α-cristobalite SiO₂(101) with an F coverage of 4.9 nm⁻², etch step (*O)2SiF2 + Cl(g) → (*O)SiClF2 + *O• (Cl• breaking the Si-O back bond, from the Si side; once the site has reacted with 1 HF), cell area 1.63 nm²
functional: r2SCAN+rVV10
remark: not checked against measurements; without the halogen atom's spin-orbit coupling
pre-reaction adsorption energy, negative for a bound state: -0.24 eV
product energy with respect to the separated reactants: 0.86 eV

Ge(100)-(2×1), with one Br on each dimer atom, etch step (*Ge)2(*GeBr)GeBr + HF(g) → (*Ge)2(*GeBr)GeF + HBr(g) (HF replacing Br), 1.28 nm² cell
functional: r2SCAN+rVV10
remark: not checked against measurements
pre-reaction adsorption energy (negative = favorable): -0.30 eV
energy of the separated products relative to the separated reactants: 0.51 eV
energy of the adsorbed products relative to the separated reactants: 0.29 eV
desorption energy E_des of the volatile product: 0.23 eV

hydroxylated α-Al₂O₃(0001) slab carrying 15.3 bridging OH groups per square nanometre, reaction O-H* + Nb(OEt)5 → O-Nb(OEt)4* + EtOH (first ligand exchange), simulation cell of area 1.37 nm²
functional: rev-vdW-DF2//r2SCAN+rVV10
remark: not checked against measurements
adsorption energy prior to reaction (negative values indicate binding): -1.82 eV
energy of the separated products relative to the separated reactants: -0.39 eV
reaction energy at the best site found, after byproduct desorption and relative to the separated reactants: -1.04 eV
ΔE (separated reactants → adsorbed products, before desorption): -1.85 eV
desorption energy of the gaseous byproduct: 1.47 eV

Si(100)-(2×1), with one Cl on each dimer atom, etch step (*Si)2(*SiCl)Si• + Cl2(g) → (*Si)2(*SiCl)SiCl + Cl(g) (the dangling bond taking Cl from Cl2), 1.18 nm² cell
functional: HSE06-D3(BJ)//r2SCAN+rVV10 with a ωB97M-V cluster correction
remark: not checked against measurements; without the halogen atom's spin-orbit coupling
pre-reaction adsorption energy (negative = favorable): -0.27 eV
energy of the separated products relative to the separated reactants: -1.72 eV

OH-functionalized amorphous InGaZnO₄ (6.9 groups/nm²), reaction O-H* + Sn(tBu)(NMe2)3 → O-Sn(tBu)(NMe2)2* + HNMe2 (first ligand exchange), simulation cell of area 1.16 nm²
functional: rev-vdW-DF2//r2SCAN+rVV10
remark: not checked against measurements; one patch of a glass that a learned potential made
adsorption energy prior to reaction (negative values indicate binding): -1.70 eV
energy of the separated products relative to the separated reactants: -1.52 eV
reaction energy at the best site found, after byproduct desorption and relative to the separated reactants: -1.99 eV
ΔE (separated reactants → adsorbed products, before desorption): -2.08 eV
desorption energy of the gaseous byproduct: 0.57 eV

β-Si3N4(0001) with 6.0 NH2 and 6.0 NH per nm², reaction N-H* + SnMe4 → N-SnMe3* + CH4 (first ligand exchange), 1.50 nm² cell
functional: RPBE//r2SCAN+rVV10
remark: not checked against measurements
adsorption energy prior to reaction (negative values indicate binding): 0.30 eV
energy of the separated products relative to the separated reactants: 0.01 eV
ΔE (separated reactants → adsorbed products, before desorption): 0.15 eV
desorption energy of the gaseous byproduct: -0.15 eV